Calculated properties

| crystal | space group | theory | volume per atom [Å3/atom] |
|---|---|---|---|
| AgCu4As3S4 | Pm | PET-MAD-S 1.6 (machine-learned potential) | 19.4 |